A C atom (in C8H8O2Ru; bonded to H, 2 C and Ru; one of 4 alike) of the adsorbed product of the step Ru(chd)(CO)3 → Ru(chd)(CO)2* + CO (chd = 1,3-cyclohexadiene) on α-cristobalite SiO2(101) with 4.9 single silanols per nm² (coverage 0.61 per nm²) was studied in r2SCAN ΔSCF on r2SCAN+rVV10 geometries (remark: not checked against measurements; the product may have lower forms), where its core-level C 1s binding-energy shift (relative to C bonded to H, 2 C and Ru in gaseous Ru(chd)(CO)3, C-C 1.43 to 1.51 Å, C-Ru 2.22 Å) equals -0.32 eV, its initial-state part of the C 1s shift (relative to C bonded to H, 2 C and Ru in gaseous Ru(chd)(CO)3, C-C 1.43 to 1.51 Å, C-Ru 2.22 Å) equals 0.11 eV and its final-state (screening) part of the C 1s shift (relative to C bonded to H, 2 C and Ru in gaseous Ru(chd)(CO)3, C-C 1.43 to 1.51 Å, C-Ru 2.22 Å) equals -0.43 eV.